Calculated properties

Task: estimate the HSE06 ΔSCF on r²SCAN geometries result for an In atom (neighbours O at 2.07, 2.07, 2.10, 2.12 and 2.48 Å; nearest metal In at 2.98 Å; 2.34 Å from the defect) at interstitial H (charge +1; as a hydroxyl; nearest metals In at 2.3 Å, Ga at 2.4 Å, In at 2.5 Å, Ga at 2.6 Å and Ga at 2.9 Å) in amorphous InGaZnO₄ (remark: not checked against measurements; a learned potential made the glass; without the cell's charged background, about 0.2 eV higher per unit of positive charge).
Answer: ΔEB(In 3d) with respect to the pristine-film In average 0.29 eV